HfSc17Ge6N6 [Amm2] | BEEF-vdW | density of states within about 0.4 eV of the Fermi level 0.674 states/eV per atom
Co8Au [I4/mmm], (001) surface, 7.1 Å thick film | DFT (PBEsol) | density of states within about 0.2 eV of the Fermi level 1.107 states/eV per atom | spin polarisation near the Fermi level -74.85 % | largest spin moment on one atom 1.862 μB
GeSeS [Pc] | rev-vdW-DF2 | formation energy -0.30 eV/atom
La2Pt6Pd2P [Cm], neutral Pt monovacancy (V_Pt) (8-fold site), periodic cell with 33 atoms | HSEsol | density of states within about 0.4 eV of the Fermi level 0.374 states/eV per atom